DFT results

With r2SCAN meta-GGA, we obtain for FeRuIr [P3m1, #156] a formation enthalpy of 0.04 eV per atom.

With r2SCAN meta-GGA, we obtain for Al2Ge3N4 [Pca21, #29] a formation enthalpy of -0.69 eV per atom.

Calculations on Si3B4 [Cmcm, #63] with r2SCAN meta-GGA yield a formation enthalpy of 0.23 eV per atom.

With r2SCAN meta-GGA, we obtain for Sr2Y2Se5 [C2/m, #12] (no spin) a formation enthalpy of -2.24 eV per atom.

With r2SCAN meta-GGA, we obtain for Ge3Si [Pmma] a formation enthalpy of 0.01 eV per atom.

Calculations on FeSb3O6 [R3c] with r2SCAN+U+rVV10 yield a formation enthalpy of -1.43 eV per atom.

Calculations on CrGa4Ge [C2, #5] with r2SCAN meta-GGA yield a formation enthalpy of -0.04 eV per atom.

With r2SCAN+rVV10, we obtain for BiSnCl5 [P21/c, #14] a formation enthalpy of -1.22 eV per atom.

With r2SCAN+rVV10, we obtain for La2FeTe4 [P21] a formation enthalpy of -1.26 eV per atom.

With r2SCAN meta-GGA, we obtain for Ta3Fe3BiSb2 [P3m1, #156] a formation enthalpy of -0.04 eV per atom.

With r2SCAN meta-GGA, we obtain for GdRuO4 [Pca21, #29] a formation enthalpy of -2.21 eV per atom.

With r2SCAN+rVV10, we obtain for GeSe3 [P43, #78] a formation enthalpy of -0.22 eV per atom.

Calculations on Ba2CuTiN3 [P4/nmm] with r2SCAN meta-GGA yield a formation enthalpy of -1.03 eV per atom.

With r2SCAN meta-GGA, we obtain for Cr2TiN2 [C2/m, #12] a formation enthalpy of -1.03 eV per atom.

With r2SCAN meta-GGA, we obtain for Y2CoSe [Cmcm] a formation enthalpy of -1.07 eV per atom.

With r2SCAN meta-GGA, we obtain for La2Mo2O9 (LAMOX) [P1, #1] a formation enthalpy of -2.88 eV per atom.

Calculations on NaGaS2 [I-42d, #122] with r2SCANh yield a formation enthalpy of -1.16 eV per atom.

With r2SCAN meta-GGA, we obtain for CdAuS2 [Cmmm, #65] a formation enthalpy of -0.38 eV per atom.

Calculations on Cu2RuO6 [P21/m, #11] with r2SCAN meta-GGA yield a formation enthalpy of -0.67 eV per atom.

With r2SCAN meta-GGA, we obtain for Sr2CaH6 [Pnma, #62] a formation enthalpy of -0.66 eV per atom.

Calculations on Ni2Ga2O5 [P2] with r2SCAN+U yield a formation enthalpy of -1.77 eV per atom.

Calculations on TaVWCrAgAl [P4/nmm, #129] with r2SCAN meta-GGA yield a formation enthalpy of 0.01 eV per atom.

With r2SCAN+rVV10, we obtain for Mn2Au3Sb3 [P31, #144] a formation enthalpy of -0.15 eV per atom.

With r2SCAN meta-GGA, we obtain for Ti15CrC16 [Im-3m, #229] a formation enthalpy of -0.90 eV per atom.